First-principles data

Compound	Space group	Case	Functional	Remark	Result	measured
SrCoO3	Cmcm	-	r2SCAN	-	theoretical electronic band gap 0.00 eV	-
Fe2Ni9Cu	#123	-	r2SCAN	-	atomic volume 10.8 A^3/atom	-
Rh2Si	I4/mcm	(312) surface	r2SCAN	-	work function φ 5.00 eV	-
CsTl2NbS4	I-42m	-	r²SCAN+rVV10	-	ΔH_f -1.00 eV atom⁻¹	-
Ta18PdGe11	#5	-	r2SCAN	-	theoretical density 13.96 g/cm³; ΔE vs. competing phases 83 meV atom⁻¹; cohesion energy 6.67 eV atom⁻¹; DOS at E_F 0.44 per eV per atom	-
Hf4C3N	#166	-	r2SCAN	-	specific surface energy of the easiest face in its most favourable termination 1.82 J m⁻²; work function ϕ of the energetically favoured termination of the easiest-to-form crystal face 3.25 eV	-
KNi2In9	#191	-	r²SCAN+rVV10	-	bulk elastic modulus 55 GPa	-
NaCl-type CaSe	-	-	r²SCAN+rVV10	-	bulk elastic modulus 54 GPa	bulk modulus 52 GPa (298 K, isothermal)
TmAgTe2	#156	-	r²SCAN+rVV10	-	theoretical density 7.19 g/cm³; ΔE vs. competing phases 37 meV atom⁻¹	density 7.93 g/cm³ (trigonal, CuScS2 type, X-ray)
Rh2Bi3 (0001)	#194	sites: 1	RPA, on RPBE's structures	-	adsorption energy of OOH in the random phase approximation 3.89 eV	-
Mo3Co2N (1 1 0)	#213	-	RPBE	on the Co side of (110), with the saddle 1.32 eV below the gas	RPBE activation energy for CO dissociation from the gas phase 0.00 eV	-
La3IrCl3	#214	-	r²SCAN+rVV10	-	magnetic moment 0.00 Bohr magnetons per atom	-
CdZr(AsO4)2	#12	-	r²SCAN+rVV10	-	DOS effective mass of electrons m_de 0.46 m_0; hole DOS mass 6.48 m_0; smallest vertical gap to the next band up among states near the conduction band edge 0.74 eV; electron effective mass in the lightest direction 0.43 m_0; heaviest principal electron mass 0.53 m_0; splitting between the spin-up and spin-down conduction band minima 0.00 eV	-
SrAg9Zn2	#141	-	r2SCAN	-	theoretical electronic band gap 0.00 eV	-
YPt2Zn9 (1 1 0)	#141	-	RPBE	-	energy of adsorption of OH (GGA-RPBE) -1.29 eV; E_ad of Cl using RPBE -1.86 eV; RPBE-calculated ΔE_ads(Cl) − ΔE_ads(OH) -0.569 eV	-
Sc2MgIr3 (1 0 0)	#65	-	r2SCAN	-	surface formation energy 2.11 J m⁻²	-